DFT results

| formula | space group | method | remark | atomic volume [Å³/atom] |
|---|---|---|---|---|
| Sn2Ti2Sc2O | #139 | MACE-MPA-0 (machine-learned potential) | - | 19.0 |
| Ga4InP4As | #8 | HSE06 | - | 21.9 |
| SnAg6Sr2 | #164 | r2SCAN | - | 23.1 |
| CoIrSc2 | #225 | r2SCAN | - | 16.2 |
| BiZnTi | #139 | r2SCAN | - | 20.4 |
| HgBe3Te2S2 | #35 | MACE-MPA-0 (machine-learned potential) | - | 21.4 |
| AuV2S4 | #44 | r2SCAN+rVV10 | - | 18.7 |
| GaAlCu2Se2Te2 | #5 | PET-OMat-S (machine-learned potential) | - | 25.2 |
| ScY2N3 | #164 | HSE06 | - | 13.4 |
| MgSnCoF6 | P312 | CHGNet 0.3.0 (machine-learned potential) | - | 14.3 |
| dittmarite-type KH2NiPO5 | - | PBEsol | - | 10.6 |
| Mo2VTiN4 | #187 | PBEsol | - | 9.3 |
| Hf4Si4TeS3 | I4mm | PET-OMat-S (machine-learned potential) | doubtful: it relaxed to a cell whose proportions differ from the given one's by over 8% | 19.5 |
| W2S2TeSe | Imm2 | r2SCAN+D3(BJ) | - | 20.4 |
| Ba2GaSn6 | Fm-3m | PET-OMAD-S (machine-learned potential) | - | 29.8 |
| AuAgK2S2 | #38 | TM | - | 24.4 |